Calculated properties

With DFT (r2SCAN), we obtain for W3Ta2Ge2Si8 in Fmm2, orthorhombic a longest Ta bond length in the first coordination shell of 2.688 Å.
With DFT (PBEsol), we obtain for Ge2Zr3O10 in R-3m, rhombohedral (at 2 GPa) a m_e* of 1.17 m0.
With HSE06@PBE, we obtain for GeSi5C6 in P3m1, trigonal (with the lattice vectors of SnSi5C6) a calculated E_g^dir of 4.123 eV.
Calculations on Y2Re4SiGeC2 in Amm2 (at 12 GPa) with DFT (r2SCAN) yield a unit-cell parameter a of 7.241 Å, a cell length b of 3.874 Å, a unit cell dimension c of 10.72 Å, a ρ of 11.56 g cm⁻³, a mean nearest-neighbour (NN) spacing of 2.176 Å and a minimum first-shell distance around C of 1.912 Å.
With DFT (PBE), we obtain for ordered PbS0.5Se0.5 in R-3m, rhombohedral a bulk modulus B_0 of 50 GPa.
With DFT (PBEsol), we obtain for SnSi7C4Ge4 in P3m1 (+0.8% biaxial strain in the (0001) plane) a unit-cell parameter a of 3.558 Å, a unit cell dimension c of 23.62 Å, a ρ of 4.194 g cm⁻³, a mean nearest-neighbour (NN) spacing of 2.071 Å, a minimum first-shell distance around Ge of 2.281 Å and a longest Ge bond length in the first coordination shell of 2.386 Å.
With GW (G0W0@PBE), we obtain for HfSSe in P3m1 a calculated electronic band gap of 1.29 eV.
Calculations on PtTiSi2 in Pmmm, orthorhombic (uniaxial [010] strain of -1.2%) with DFT (PBEsol) yield a density of states within about 0.4 eV of the Fermi energy of 0.557 states/eV per atom, an elastic strain energy of 0.325 meV per atom and a σ_uniaxial (tensile > 0) of -0.252 GPa.